First-principles data

Crystal, System, Functional, Remark, Bader charge of C (ground state) [e], "Bader charge of C (with the core hole, counting its charge) [e]", Adsorbate's gain of Bader electrons with the core hole (which overstates the charge transfer)
dehydrated amorphous SiO2 surface exposing strained silicon atoms and bearing 1.4 free OH groups per square nanometer, "C atom (bonded to 3 H and O) of intact adsorbed SiMe3(OMe), coverage 0.69 × 10¹⁴ cm⁻²", r²SCAN on r²SCAN+rVV10 geometries, "one small patch, and a learned potential made the glass; the surface is metastable, as it has a lower form", 0.42, -0.60, 0.10